DFT results

Ba3 Pd8 Sr1 [R3m, No. 160] | r²SCAN | CIELAB lightness L* 77 | CIE 1976 a* coordinate -3 | color parameter b* 8 | C*ab 9
P4 Ru6 Zn1 [P-6m2, No. 187] | r²SCAN | volume-normalised absorption cross-section of a small spherical particle in water over 400–700 nm 12 μm²/μm³ | volume-normalised absorption cross-section of a small spherical particle in water over 700–1350 nm 4.3 μm²/μm³
Ba1 I6 K5 [C2/m, No. 12] | r²SCAN+rVV10 | Vzz(Ba) -0.21 ×10²¹ V/m² | EFG asymmetry parameter η at the Ba site 0.32 | absolute value of the nuclear quadrupole coupling constant of barium 1.22 MHz | Ba NQR frequency ν_NQR (highest line) 0.622 MHz
B8 Ru7 Sr2 [P42/m, No. 84] | r²SCAN | elastic modulus c16 7.0 GPa
Br3 Rb1 Tl2 [Immm, No. 71] | r²SCAN+rVV10 | splitting of the top two valence bands 0.33 eV
Pd8CuIn2 [C2/m] | r²SCAN | interband contribution to ε2 at 3 eV 10 | interband contribution to ε2 at 5 eV 5.6
Ag8 In3 Y1 [P3m1, No. 156] | r²SCAN | volume-normalised absorption cross-section of a small spherical particle in water over 400–700 nm 15 μm²/μm³ | volume-normalised absorption cross-section of a small spherical particle in water over 700–1350 nm 2.3 μm²/μm³
ScMg4Zn5 [P4/mmm] | r²SCAN | reflectance (λ = 450 nm) 70 % | reflectance (λ = 550 nm) 72 % | reflectance (λ = 633 nm) 75 % | reflectance (λ = 650 nm) 76 %